We ran HSE on Ag2Ni5 (I4/mmm) (remark: doubtful: the cell isn't fully relaxed) and found that its mean atomic volume is 13.0 A^3/atom.